DFT results

We ran RPBE on r²SCAN geometries on La substituted at the Ta position in non-crystalline Ta39Al14N47 (mean over sites) (remark: not checked against measurements; a learned potential made the glass; only 2 sites gave a value; sites were chosen for an easy hop of the host's atom) and found that its binding energy to a neighbouring Ta vacancy (positive if they attract) is 0.48 eV and its activation energy of the vacancy hop relative to Ta's own (barrier difference less binding) is -0.78 eV.

When Si substituted at the Ta position in non-crystalline Ta50N32O18 (mean over sites) is calculated with RPBE on r²SCAN geometries (remark: not checked against measurements; a learned potential made the glass; some hops don't start from their lowest state; some hops differ from the host atom's; only 2 sites gave a value; sites were chosen for an easy hop of the host's atom), the binding energy to a neighbouring Ta vacancy (positive if they attract) is 0.08 eV.